Computed values

Task: estimate the EV93 result for orthorhombic ordered Ga0.5Al0.5N (010) [Pna2_1] (slab thickness = 9.4 Å).
Answer: ionisation energy 5.32 eV

Q: What does HISS give for rhombohedral F6TiZn (11-20) [R-3] (slab thickness = 13.3 Å)?
A: The ionisation energy is 11.12 eV.

Q: What does HISS give for the (101) surface of α-cristobalite SiO2 [P41212] (12.3 Å film)?
A: The ionisation energy is 10.35 eV.
In the lab, SiO2 (amorphous) shows an ionisation energy of 9.4 eV.

Task: estimate the DFT-HSE06 result for a nanosheet of BrClZr.
Answer: ionisation energy 4.77 eV

Q: What does DFT-HSE06 give for a (010) surface slab of ordered Mg0.2Cd0.2Zn0.6Te (thickness ≈ 9 Å, indices referred to the ordered cell, O substituted for the outermost Te)?
A: The ionisation energy is 5.75 eV.

Q: What does DFT-r2SCAN give for orthorhombic BaMgS2 (001) [Pnma] (slab thickness = 13.8 Å) (remark: doubtful: the cell's symmetry or starting geometry may have kept it from a lower structure)?
A: The ionisation energy is 5.82 eV.

Q: What does DFT-r2SCAN give for orthorhombic O2Sr (001) [Immm] (slab thickness = 9.7 Å)?
A: The ionisation energy is 3.61 eV.

Task: estimate the HSE12+SOC result for monoclinic AlInTe3 (010) [P2_1/c] (slab thickness = 4.1 Å).
Answer: ionisation energy 5.92 eV

Task: estimate the DFT-PBEsol result for beta2-F6Na2Th (10-10) (slab thickness = 20.7 Å).
Answer: ionisation energy 7.87 eV

Q: What does DFT-HSE06 give for orthorhombic Ca2O4Sn (100) [Pbam] (slab thickness = 11.5 Å)?
A: The ionisation energy is 6.57 eV.

Q: What does HISS give for monoclinic Ca2O4Si (001) [C2/c] (slab thickness = 8.9 Å)?
A: The ionisation energy is 8.21 eV.

Q: What does BLYP give for orthorhombic BiInSe3 (010) [Pnma] (slab thickness = 8.2 Å)?
A: The ionisation energy is 5.37 eV.